Computed values

Q: What does r2SCAN with HSE06 band edges + a polaron self-interaction correction give for the B_Si defect in silicon carbodiimide nitride in Aea2, #41 (remark: such peaks were too low in GaN; this method missed its lab check on levels)?
A: The emission peak if radiative (electron capture at charge 0) is 2.41 eV.

Task: estimate the r2SCAN with HSE06 band edges result for the Ir_In defect in Al3InP4 in P-43m, #215 (atomically ordered alloy) (remark: such peaks were too low in GaN).
Answer: emission peak if radiative (electron capture at charge +1) 1.12 eV

Task: estimate the r2SCAN with HSE06 band edges result for the Ag_Te defect in alpha-tellurium dioxide in P4_12_12, #92 (remark: such peaks were too low in GaN).
Answer: emission peak if radiative (hole capture at charge -3) 1.34 eV

Task: estimate the r2SCAN with HSE06 band edges result for the Zn_i defect in AlGa3P4 in P-43m, #215 (atomically ordered alloy) (remark: a lower state may be missing; the guest may have taken a host atom's site; such peaks were too low in GaN).
Answer: emission peak if radiative (hole capture at charge 0) 0.58 eV